First-principles data

A neutral O vacancy (4-fold site) in hexagonal La2O3 (P-3m1) (30-atom cell, La-rich) was studied in PBEsol, where its formation energy equals 0.81 eV.
A neutral Ga-on-P antisite (next to 3 Ga and 1 In) in InGaP2 (Pmn21) (under -2.25% of biaxial strain in the (001) plane, 32-atom cell, from the pure elements) was studied in r2SCAN (remark: doubtful: it includes the strain energy of another functional's geometry), where its formation energy equals 2.50 eV.
A neutral carbon-on-silicon antisite defect in TiSiC2 (P3m1) (relative to the pure elements, supercell of 36 atoms) was studied in PBEsol, where its formation energy equals 4.55 eV.
Within PBEsol+D3(BJ), the neutral arsenic self-interstitial in Al2Ga4As5Sb (P3m1) (relative to the pure elements, supercell of 36 atoms) (remark: doubtful: it includes the strain energy of another functional's geometry) is found to have a formation energy of 1.47 eV.
The neutral nitrogen self-interstitial in zirconium nitride ZrN (P63/mmc) (36-atom simulation cell, Zr-rich chemical potentials) was studied in PBEsol, where its formation energy equals 6.61 eV.
Within MACE-MPA-0 (machine-learned potential), a neutral O vacancy (site 4 of 6) in MgZn5O6 (P3m1) (36-atom cell, from the pure elements) is found to have a formation energy of 4.27 eV.
Within MACE-MPA-0 (machine-learned potential), a neutral aluminum monovacancy in aluminum phosphide AlP (I-4m2) (-2% biaxial (001) strain, 32-atom supercell, Al-rich conditions) is found to have a formation energy of 3.32 eV.
A neutral niobium monovacancy (3-fold site) in niobium carbide Nb4C3 (R-3m) (28-atom simulation cell, Nb-rich chemical potentials) was studied in PBEsol, where its formation energy equals 4.29 eV.
A neutral sulfur-on-phosphorus antisite defect in NbPS (Immm) (relative to the pure elements, supercell of 30 atoms) was studied in PET-OMAD-S (machine-learned potential), where its formation energy equals 0.19 eV.
A neutral C vacancy (site 1 of 2) in TaC (P63mc) (32-atom cell, Ta-rich) was studied in r2SCAN+rVV10 (remark: doubtful: it includes the strain energy of another functional's geometry), where its formation energy equals 1.18 eV.
Neutral hydrogen in an interstitial position in rock-salt InN (32-atom simulation cell, N-rich chemical potentials) was studied in MACE-MPA-0 (machine-learned potential), where its formation energy equals 0.75 eV.
Within PBEsol, a neutral gallium monovacancy (4-fold site) in Ga2NAs (P3m1) (relative to the pure elements, supercell of 36 atoms) is found to have a formation energy of 0.57 eV.
Within BLYP, the neutral oxygen self-interstitial in lanthanum gallium scandium oxide LaGaSc2O6 (R3) (relative to the pure elements, supercell of 40 atoms) (remark: doubtful: it includes the strain energy of another functional's geometry) is found to have a formation energy of 1.34 eV.
A neutral oxygen monovacancy (next to 2 Hg and 4 Mg) in magnesium mercury oxide Mg3HgO4 (Cmmm) (relative to the pure elements, supercell of 32 atoms) was studied in PBE, where its formation energy equals 2.13 eV.
A neutral Se vacancy (site 5 of 7) in GeBiSb3Se7 (P3m1) (36-atom cell, from the pure elements) was studied in PET-OMat-S (machine-learned potential) (remark: doubtful: it includes the strain energy of another functional's geometry), where its formation energy equals 1.53 eV.
A neutral Ga vacancy (4-fold site) in GaAlNAs (P3m1) (32-atom cell, from the pure elements) was studied in BLYP (remark: doubtful: it includes the strain energy of another functional's geometry), where its formation energy equals -0.18 eV.
Within PBE, a neutral carbon monovacancy in 3C-SiC (F-43m) (54-atom simulation cell, Si-rich chemical potentials) (remark: doubtful: it includes the strain energy of another functional's geometry) is found to have a formation energy of 3.88 eV.
Within PBEsol, the neutral fluorine self-interstitial in tantalum fluoride Ta2F (Fmmm) (36-atom simulation cell, Ta-rich chemical potentials) is found to have a formation energy of -0.86 eV.
Neutral boron in an interstitial position in β-W-type InNb3 (32-atom simulation cell, In-rich chemical potentials) was studied in PBEsol, where its formation energy equals 1.25 eV.
Within WC, the neutral platinum self-interstitial in MnP-type PtSi (32-atom simulation cell, Si-rich chemical potentials) (remark: doubtful: it includes the strain energy of another functional's geometry) is found to have a formation energy of 2.89 eV.
Within LDA, a neutral Se-on-Ga antisite in a sheet of GaSe (64-atom cell, Ga-rich) (remark: doubtful: it includes the strain energy of another functional's geometry) is found to have a formation energy of 3.68 eV.
Within LAK, a neutral selenium-on-tellurium antisite defect (next to 3 Cd and 1 Zn) in ZnCd5Se3Te3 (Cm) (relative to the pure elements, supercell of 36 atoms) (remark: doubtful: it includes the strain energy of another functional's geometry) is found to have a formation energy of -0.72 eV.
Within r2SCAN, a neutral oxygen monovacancy (site 3 of 3) in Ruddlesden–Popper Zr2Ba3O7 (relative to the pure elements, supercell of 24 atoms) is found to have a formation energy of 6.54 eV.
Within MACE-MPA-0+D3(BJ) (machine-learned potential), a neutral chlorine monovacancy (2-fold site) in zirconium chloride ZrCl4 (P2/c) (30-atom simulation cell, Zr-rich chemical potentials) is found to have a formation energy of 0.72 eV.